formula  space group  system  theory  result
Cu2HgSiS3Se  Cm  -  MS0  hole mass (harmonic mean over directions) 0.449 m_e
monoclinic Al4Ag2La3  No. 12  (110) surface plane, 8.5 Å film  GGA-PBEsol  surface energy 1.08 J/m2
rhombohedral AlV3Nb2  No. 166  neutral vacant Nb site (Va(Nb)), 24-atom cell  HSE  density of states within about 0.4 eV of the Fermi level 0.750 states/eV per atom
FeCo3Ga2  P4/mmm  (110) surface, 8.0 Å film  GGA-PBEsol  net moment 0.83 μB/atom